Compound & Symmetry & Case & Theory & Donor ionisation energy (EC − ED) [eV] & Acceptor level above the VBM [eV] & Depth of the defect's deepest level from the nearer band edge [eV] \\
\hline
polar orthorhombic hafnium oxide & No. 29 & P interstitial & r2SCAN, against HSE06's band edges & 2.36 & 3.72 & 2.65 \\